{"formula": "K₂MnSnTe₄", "sg": "I4̄2m", "xc": "r2SCAN+rVV10", "energy above hull (E_hull) [meV atom⁻¹]": 0.0, "atomisation energy per atom [eV per atom]": 3.14, "crystal density [g cm⁻³]": 4.76, "formation enthalpy with spin-orbit coupling [eV per atom]": -0.783}
{"formula": "AgMg(CO₃)₂", "sg": "P1̄", "xc": "r2SCAN meta-GGA", "mean Bader atomic volume of silver [Å^3]": 15.3, "mean Bader atomic volume of magnesium [Å^3]": 4.7, "mean Bader atomic volume of carbon [Å^3]": 2.9, "mean Bader atomic volume of oxygen [Å^3]": 13.0}
{"formula": "C₁₅H₁₅BF₄N₂", "sg": "P2₁", "xc": "r2SCAN+rVV10", "mean Bader charge on carbon atoms [e]": 0.11, "mean Bader charge on hydrogen atoms [e]": 0.11, "mean Bader charge on boron atoms [e]": 2.51, "mean Bader charge on nitrogen atoms [e]": -1.23, "mean Bader charge on fluorine atoms [e]": -0.87}
{"formula": "MgIr₂Ge", "sg": "P4/mmm", "xc": "r2SCAN meta-GGA", "nearest-neighbour Ir–Ge distance [Å]": 2.64, "nearest-neighbour Mg–Ir distance [Å]": 2.64}